Formula	Space group	System	Method	Result
AlNb2N3	C2/m	-	DFT-PBEsol	density of states within about 0.4 eV of the Fermi level 0.322 states/eV per atom
ordered Sn0.25Si0.75	P3m1	(11-20) facet, 8.0 Å thick hydrogen-passivated film	DFT-r2SCAN	surface energy relative to the bulk and H2 molecules 0.108 J/m²